Calculated properties

SnGePb5Si (P222)
functional: PET-OMAD-S (machine-learned potential)
remark: doubtful: the cell and its end members may not have kept one structure
energy relative to the composition-weighted average of SnGeSi6 and SnGePb6 in their P-42m forms: 86.89 meV/atom